| Formula | Space group | Case | Method | Remark | Result |
|---|---|---|---|---|---|
| InP | F-43m | ordered alloy with B on 1 of 8 In sites, cell formula In7BP8, SG F-43m, charge 0, tensile axis [111], other σij = 0 | r²SCAN | the structure may change to another form before the highest stress | volume change at 5.3% tensile strain 3.4 %; volume change at 7.8% tensile strain 5.2 %; volume change at 10.3% tensile strain 7.0 %; volume change at 12.8% tensile strain 9.0 %; volume change at 15.3% tensile strain 10.9 %; volume change at 17.8% tensile strain 12.9 % |
| clean TiN(100) surface | - | ordered monolayer of the alkyne C12H5F17 (R-C≡CH → RCC* + ½ H2, R = 1H,1H,2H,2H-perfluorodecyl) | rev-vdW-DF2 | this kind of calculation missed its lab check | energetically most favorable coverage on a per-molecule basis (out of 2.8, 3.2 and 3.74) 2.80 molecules/nm² |
| amorphous gallium zinc oxide with an atomic Ga:Zn ratio of 5:1 | - | O atom (bonded to 3 Ga and 1 Zn; 3.90 Å from the defect) at interstitial H (charge +1; as a hydroxyl; nearest metals Ga at 2.4 Å, Ga at 2.5 Å, Ga at 2.7 Å, Ga at 3.1 Å and Ga at 3.4 Å) | r²SCAN | not checked against measurements; a learned potential made the glass; includes a lasting rearrangement of the glass; without the cell's charged background, about 0.2 eV higher per unit of positive charge; with the core hole its sign may differ | initial-state O 1s core-level binding energy shift relative to the O average in the defect-free film 0.92 eV; O 1s BE shift (initial state only, same atom, defective minus pristine) 0.06 eV |
| 4H-SiC | - | N(C)–S(C) complex, 4H polytype, charge +1, on the C site with 4 Si at 1.88 to 1.90 Å and the C site with 4 Si at 1.89 Å, atom: N with 4 Si at 1.82 to 2.06 Å, part of the defect | PBEsol ΔSCF on r2SCAN geometries | such values missed their lab check | N 1s BE shift referenced to the nitrogen-on-carbon defect with charge +1 -0.76 eV |
| additional O atom in a-Ni50Zr50 | - | one cell, ground-state site, nearest neighbors Zr at 2.25, 2.26, 2.27, 2.34, 2.34 and 2.39 Å, without ZPE correction | RPBE on rescaled r2SCAN geometries | not checked against measurements; a site's energy may be too low, if the glass itself settled; a most stable site has a host atom moved to another place, and a lower one may have been missed; a learned potential made the glass | solution energy per atom at the most stable site relative to triplet O2 gas -4.39 eV |
| Mo(110), with half a layer of O in threefold hollows (2×1) | - | one impact of a neutral 50 eV Ar atom, incident along the normal, aimed at a point 0.1 Å from the highest atom, which is O, on a line that passes 0.10 Å from O 1.1 Å above the top and 1.65 Å from Mo at the top, slab at 0 K, depths below the host's highest atom, negative above it | r2SCAN molecular dynamics | one trajectory, not a mean | depth coordinate of the projectile at time 36.9 fs -1.15 Å; depth coordinate of the projectile at time 70.3 fs -1.68 Å; depth coordinate of the projectile at time 93.5 fs -2.29 Å; depth coordinate of the projectile at time 115.3 fs -2.89 Å; depth coordinate of the projectile at time 138.9 fs -3.55 Å |
| cation-anion co-doped ZrO2 (V on 6.25% of metal sites, N on 3.12% of anion sites) in the antipolar orthorhombic Pbca phase | - | zero stress, one Zr30V2O62N2 special quasirandom structure (SQS) | r2SCAN+rVV10 | not checked against measurements | short lattice constant of the pseudocubic cell 5.014 Å; second-longest pseudocubic lattice parameter 5.072 Å; longest pseudocubic axis 5.242 Å |
| zinc blende GaAs | - | Te(As)–H(i) complex, charge 0, atom: As with 4 Ga at 2.43 to 2.46 Å, 3.0 Å from the defect | HSE06 ΔSCF on r2SCAN geometries | such values missed their lab check; one k-point can split like atoms by about 0.3 eV | As 3d core-level binding energy shift from the defect-free crystal -0.15 eV |
| TaN(001)–amorphous SiO2–TaN(001) junction with O added at an areal density of 4.0 nm⁻² | - | N atom (bonded to 6 Ta at 2.19 to 2.32 Å; 3.2 Å from the defect's centre; 2.2 Å into the electrode from the electrode's outer plane) at an N vacancy (4.4 Å into the electrode from the electrode's outer plane) in a stack | LAK ΔSCF on r2SCAN geometries | atoms' shifts narrowly missed their lab check; one small model of the interface | N 1s BE (vs. EF, calibrated to one measured line) 397.87 eV; ΔBE of N 1s (reference: mean line inside the electrode, defect absent) -0.12 eV |
| Si–O bond breaking mediated by two HF in the SiO2 model compound Si(OSiH3)(OH)2-OH in water | - | associative mechanism, 3 additional explicit waters, preformed etchant complex at 1 mol/L | ωB97M-V/C-PCM//B3LYP-D4 | this method missed its lab check | G_rel of the reactant complex (RC) at 25 °C, with the infinitely separated reactants set to zero 29.5 kJ/mol; ΔG_TS1 referenced to the separate reactants (Si–F bond making and H transfer, T = 25 °C) 66.4 kJ/mol; Gibbs free energy at 25 °C of adduct intermediate Int1 referenced to the infinitely separated reactants 45.8 kJ/mol; relative Gibbs energy of TS2 (3 H transfers, 25 °C, separated reactants = 0) 53.0 kJ/mol; relative Gibbs energy of the adduct INT2 (25 °C, separated reactants as zero) 20.5 kJ/mol; Gibbs free energy of the third intermediate (adduct) relative to the separated reactants at 25 °C 24.6 kJ/mol |
| monoclinic InGaZnO4 | P2/m | Mg(Zn)–N(O) complex, ordered-cation cell, O site, neighbours 2 Ga + 2 Zn, d_avg = 2.03 Å, M = 1 μB (q = +2), M = 0 μB (q = +1), metastable at q = +2 | HSE06 | one charge is never the lowest (negative U); the pair isn't bound at some charges | mass-weighted lattice relaxation ΔQ between the +2 and +1 charge states 2.71 amu^½ Å; maximum atomic displacement between charge states +2 and +1 0.19 Å |
| Al(N(CH3)2)2Br adsorbed on Al-terminated D0₂₃-ZrAl3(110) | - | - | r2SCAN+rVV10//rev-vdW-DF2 | the same calculation in rev-vdW-DF2 missed its lab check on binding energies | ΔG_ads (harmonic approximation, 200 °C, 10 Pa) -1.62 eV; ΔG_ads (harmonic approximation, 300 °C, 10 Pa) -1.30 eV; ΔG_ads (harmonic approximation, 400 °C, 10 Pa) -0.98 eV |